Calculated properties

When Cs2PO3F (space group Pnma) is calculated with DFT-r2SCAN, the shear modulus is 10.7 GPa, the Young's modulus is 28.4 GPa, the Poisson ratio is 0.32, the density is 4.12 g/cm³, the hydrostatic bulk modulus is 26.2 GPa and the universal anisotropy index is 0.24.
We ran DFT-r2SCAN on monoclinic Nb$_2$Cr$_3$B$_4$ (space group P2$_1$/c) and found that its shear modulus is 216 GPa, its Young's modulus is 521 GPa, its Poisson ratio is 0.20, its density is 7.14 g/cm³, its hydrostatic bulk modulus is 294 GPa and its universal anisotropy index is 0.05.
We ran DFT-r2SCAN on tetragonal CaNiGe$_3$ (space group I4mm) and found that its shear modulus is 39.4 GPa, its Young's modulus is 103 GPa, its Poisson ratio is 0.31, its density is 5.83 g/cm³, its hydrostatic bulk modulus is 88.1 GPa and its universal anisotropy index is 0.08.
We ran r²SCAN+rVV10 on LaGaBi2 (space group P4/mmm) and found that its shear modulus is 18.8 GPa, its Young's modulus is 50.8 GPa, its Poisson ratio is 0.35, its density is 9.26 g/cm³, its hydrostatic bulk modulus is 56.5 GPa and its universal anisotropy index is 1.1.
We ran DFT-r2SCAN on antiperovskite Ce$_3$AlC and found that its shear modulus is 45.3 GPa, its Young's modulus is 108 GPa, its Poisson ratio is 0.19, its density is 6.15 g/cm³, its hydrostatic bulk modulus is 59.1 GPa and its universal anisotropy index is 0.16.
In experiments on InN (P63mc), the density is 6.78 g/cm³ (wurtzite) and the bulk modulus is 125 GPa (wurtzite, X-ray diffraction). We ran DFT-r2SCAN on InN (indium mononitride) and found that its shear modulus is 56.7 GPa, its Young's modulus is 150 GPa, its Poisson ratio is 0.32, its density is 6.86 g/cm³, its hydrostatic bulk modulus is 140 GPa and its universal anisotropy index is 0.07.
We ran DFT-r2SCAN on monoclinic Sc$_6$SbAs$_2$Te$_3$ (space group C2/m) and found that its shear modulus is 47.3 GPa, its Young's modulus is 117 GPa, its Poisson ratio is 0.23, its density is 5.36 g/cm³, its hydrostatic bulk modulus is 73.3 GPa and its universal anisotropy index is 0.48.
We ran DFT-r2SCAN on kyawthuite (bismuth antimonate) (space group C2/c) and found that its shear modulus is 64.3 GPa, its Young's modulus is 159 GPa, its Poisson ratio is 0.23, its density is 8.31 g/cm³, its hydrostatic bulk modulus is 84.2 GPa and its universal anisotropy index is 2.2.